- tetragonal BiPb2Se4Tl (P4/mmm, #123): HSE06 with spin-orbit coupling band gap by HSE06 with spin-orbit coupling 0.00 eV
- orthorhombic Sb2Sn3Zn (Pmma, #51): HSE06 with spin-orbit coupling band gap by HSE06 with spin-orbit coupling 0.00 eV, inversion energy by HSE06 (negative if inverted) -0.35 eV
- rhombohedral Po2SSb2 (R-3m, #166): HSE06 with spin-orbit coupling band gap by HSE06 with spin-orbit coupling 0.07 eV, inversion energy by HSE06 (negative if inverted) -0.78 eV
- rhombohedral Bi2Po2Te (R-3m, #166): HSE06 with spin-orbit coupling band gap by HSE06 with spin-orbit coupling 0.00 eV, inversion energy by HSE06 (negative if inverted) -1.24 eV